According to PBE+D3, ordered Cs$_{0.5}$K$_{0.5}$Br [P4/mmm] (remark: doubtful: it includes the strain energy of another functional's geometry) has a mixing enthalpy with respect to Fm$\bar{3}$m KBr and Fm$\bar{3}$m CsBr of 33.70 meV atom⁻¹.